Computed values

According to r2SCAN+rVV10, the etch step (*Si)3Si(OH) + HF(g) + HF(g) → (*Si)3SiF + HF(g) + H2O(g) (HF replacing OH, with a second HF as the proton's relay) on Si(111), with one OH on each top Si atom (1.15 nm² cell) (remark: its k-points omit Γ, so the gap may be too wide) has a highest occupied level of the slab (before the step, relative to vacuum) of -4.56 eV, a lowest unoccupied level of the slab (before the step, relative to vacuum) of -3.26 eV and a highest occupied level of the slab (after the step, with any gaseous product gone, relative to vacuum) of -4.76 eV.

At the transition-state theory on rev-vdW-DF2//r2SCAN+rVV10 level, the reaction Si-O-H* + Sn(NMe2)4 → Si-O-Sn(NMe2)3* + HNMe2 (next cycle's ligand exchange; following O-H* + SiCl4 → O-SiCl3* + HCl and then O-SiCl3* + H2O → O-SiCl2(OH)* + HCl and then O-SiCl2(OH)* + H2O → O-SiCl(OH)2* + HCl and then O-SiCl(OH)2* + H2O → O-Si(OH)3* + HCl; the grafted Si is bonded to one O of the surface) on (101) face of α-cristobalite (SiO2) bearing 4.9 single silanols (≡Si–OH) per square nanometre (lateral cell size 1.63 nm²) (remark: r2SCAN+rVV10 missed its lab check on barriers) shows a log10 of the rate constant of crossing the barrier in s⁻¹ (from the adsorbed state, 100 °C) of 9.9, a log10 of the rate constant of crossing the barrier in s⁻¹ (from the adsorbed state, 200 °C) of 10.5, a log10 of the rate constant of crossing the barrier in s⁻¹ (from the adsorbed state, 300 °C) of 10.9 and a log10 of the rate constant of crossing the barrier in s⁻¹ (from the adsorbed state, 400 °C) of 11.2.

At the HSE06 level, an N vacancy near the interface of SiO2 on Si3N4 (model 2) (site in the amorphous Si3N4 film, 6.3 Å off interface 2, CN = 3 (Si)) (remark: one site in one model; a metastable level; this method missed its lab check) shows a transition level above valence band of amorphous Si3N4 (+2/0) of 1.32 eV.

According to optB86b-vdW on r2SCAN geometries, Rh(i) in nickel monosilicide (Pnma, #62) (remark: not checked against measurements; it pushes an atom of Ni off its site) has a solution energy (against bulk Rh) of 0.14 eV.

At the LAK on r2SCAN geometries level, an O atom (bonded to 2 In and 2 Ga; 3.40 Å from the defect) at interstitial H (charge +1; as a hydroxyl; nearest metals Ga at 2.3 Å, Ga at 2.5 Å, Ga at 2.6 Å, In at 2.8 Å and In at 2.9 Å) in amorphous In-Ga oxide (In:Ga = 1:2) (remark: such values missed their lab check; a learned potential made the glass) shows a quadrupole coupling C_Q of ¹⁷O of 1.48 MHz.

At the rev-vdW-DF2 level, a bilayer of SnSSe (S-Sn-Se from the bottom) on GaSe in AbbA CbA stacking (sites lettered from the bottom, anions in capitals, strained to a common lattice) (remark: not checked against measurements; sensitive to the choice of valence shells) shows an energy relative to AbbA BaC stacking of -9.98 meV per unit cell and an interlayer spacing between the facing atomic planes of 2.978 Å.

At the PBEsol on HSE06 geometries level, the Al(C)-Sn(C) associate in diamond (carbon) (charge 0, spin 1/2, about Cs symmetry, nucleus: C with 4 C at 1.50 to 1.55 Å, 4.33 Å from the atom with the most spin, mean of 2 alike) shows an isotropic ¹³C hyperfine coupling a of 16.6 MHz, an axial ¹³C hyperfine coupling b (A∥ = a + 2b) of 1.57 MHz and a net spin on the atom (in its Voronoi cell) of 0.016 electrons.

According to RPBE//rev-vdW-DF2, the reaction 4 Al(CH3CH(CH2)CH3)3(g) + 9/2 [Cu(Me-amd)]2(g) → Cu9Al4(s) + 9 HMe-amd(g) + 12 CH3C(CH2)CH3(g) + 3/2 H2(g) (HMe-amd: N,N'-dimethylacetamidine, Me-amd: N,N'-dimethylacetamidinate) (remark: this method missed its lab check, putting depositions too far uphill) has an electronic reaction energy of -3.44 eV, a reaction free energy with each gas at 1 bar (200 °C) of -15.60 eV, a reaction free energy with each gas at 1 bar (300 °C) of -17.94 eV and a reaction free energy with each gas at 1 bar (400 °C) of -20.27 eV.

At the detailed balance with unit sticking on rev-vdW-DF2 level, Al(C2H5)2Cl(ads) on RuAl(100) with Al termination (remark: this method missed its lab check on binding energies) shows a log10 of the desorption rate constant in s⁻¹ (200 °C) of -1.6 and a log10 of the desorption rate constant in s⁻¹ (300 °C) of 1.9.

At the DD-PBE0 on HSE06 geometries level, Os on Mg's site in MgO (Fm-3m) (charge -1, spin 1/2, about D4h symmetry, nucleus: Mg with 6 O at 2.08 to 2.13 Å, 2.94 Å from the atom with the most spin, mean of 4 alike) shows a quadrupole coupling eQVzz/h of ²⁵Mg of -1.14 MHz and a net spin on the atom (in its Voronoi cell) of 0.000 electrons.

At the r2SCAN with semicore states level, an O atom (bonded to 1 Ga and 3 Zn at 1.85 to 2.13 Å) in amorphous Ga-Zn oxide (Ga:Zn = 2:1) (defect-free, quenched sample 6) (remark: such values missed their lab check; a learned potential made the glass) shows a quadrupole coupling C_Q of ¹⁷O of 2.86 MHz.

According to LDA, a CuInP2S6-type monolayer of AgLaP2Se6 (relaxed from a polar start, dipole pointing down) (remark: not checked against measurements) has a calculated band gap of 1.57 eV.